compound & system & functional & remark & result \\
\hline
amorphous In-Ga-Zn oxide (In:Ga:Zn = 2:2:1) & 14 Zn atoms, defect-free, quenched sample 8 & HSE06 on r²SCAN geometries & such values missed their lab check; a learned potential made the glass & site-averaged absolute value of C_Q for ⁶⁷Zn (all Zn sites) 22.3 MHz; average magnitude of C_Q(⁶⁷Zn) for the 11 Zn atoms bonded to 4 O 22.0 MHz; average magnitude of C_Q(⁶⁷Zn) for the 3 Zn atoms bonded to 5 O 23.6 MHz \\
amorphous In-Ga-Zn oxide (In:Ga:Zn = 4:1:1) & 12 Zn atoms, defect-free, quenched sample 2 & LAK on r²SCAN geometries & such values missed their lab check; a learned potential made the glass & site-averaged absolute value of C_Q for ⁶⁷Zn (all Zn sites) 31.0 MHz; average magnitude of C_Q(⁶⁷Zn) for the 6 Zn atoms bonded to 4 O 28.5 MHz; average magnitude of C_Q(⁶⁷Zn) for the 3 Zn atoms bonded to 5 O 25.9 MHz \\
InGaZnO4 quenched into the amorphous state at 270 K ps⁻¹ & 24 Zn atoms, defect-free, melt-quenched sample 8 & HSE06 on r²SCAN geometries & such values missed their lab check; a learned potential made the glass & site-averaged absolute value of C_Q for ⁶⁷Zn (all Zn sites) 26.9 MHz; average magnitude of C_Q(⁶⁷Zn) for the 19 Zn atoms bonded to 4 O 27.1 MHz; average magnitude of C_Q(⁶⁷Zn) for the 4 Zn atoms bonded to 5 O 21.2 MHz \\
amorphous In-Ga-Zn oxide (In:Ga:Zn = 1:3:6) & 42 Zn atoms, defect-free, quenched sample 4 & HSE06 on r²SCAN geometries & such values missed their lab check; a learned potential made the glass & site-averaged absolute value of C_Q for ⁶⁷Zn (all Zn sites) 23.4 MHz; average magnitude of C_Q(⁶⁷Zn) for the 33 Zn atoms bonded to 4 O 23.4 MHz; average magnitude of C_Q(⁶⁷Zn) for the 7 Zn atoms bonded to 5 O 19.3 MHz \\
a-In–Ga–Zn–O with cation ratio In:Ga:Zn = 1:1:4 & 48 Zn atoms, defect-free, melt-quenched sample 2 & r²SCAN & such values missed their lab check; a learned potential made the glass & site-averaged absolute value of C_Q for ⁶⁷Zn (all Zn sites) 20.5 MHz; average magnitude of C_Q(⁶⁷Zn) for the 42 Zn atoms bonded to 4 O 21.1 MHz; average magnitude of C_Q(⁶⁷Zn) for the 6 Zn atoms bonded to 5 O 15.9 MHz \\
a-In–Ga–Zn–O with cation ratio In:Ga:Zn = 1:3:2 & 24 Zn atoms, defect-free, melt-quenched sample 2 & r²SCAN with semicore states & such values missed their lab check; a learned potential made the glass & site-averaged absolute value of C_Q for ⁶⁷Zn (all Zn sites) 22.9 MHz; average magnitude of C_Q(⁶⁷Zn) for the 19 Zn atoms bonded to 4 O 23.5 MHz; average magnitude of C_Q(⁶⁷Zn) for the 4 Zn atoms bonded to 5 O 23.2 MHz \\
a-In–Ga–Zn–O with cation ratio In:Ga:Zn = 3:1:2 & 24 Zn atoms, defect-free, melt-quenched sample 1 & r²SCAN & such values missed their lab check; a learned potential made the glass & site-averaged absolute value of C_Q for ⁶⁷Zn (all Zn sites) 18.9 MHz; average magnitude of C_Q(⁶⁷Zn) for the 21 Zn atoms bonded to 4 O 18.9 MHz; average magnitude of C_Q(⁶⁷Zn) for the 3 Zn atoms bonded to 5 O 18.6 MHz \\
amorphous GaZnO_x (Ga/Zn = 1/5) & 60 Zn atoms, defect-free, melt-quenched sample 1 & r²SCAN with semicore states & such values missed their lab check; a learned potential made the glass & site-averaged absolute value of C_Q for ⁶⁷Zn (all Zn sites) 23.1 MHz; average magnitude of C_Q(⁶⁷Zn) for the 3 Zn atoms bonded to 3 O 53.6 MHz; average magnitude of C_Q(⁶⁷Zn) for the 54 Zn atoms bonded to 4 O 21.5 MHz; average magnitude of C_Q(⁶⁷Zn) for the 3 Zn atoms bonded to 5 O 20.4 MHz \\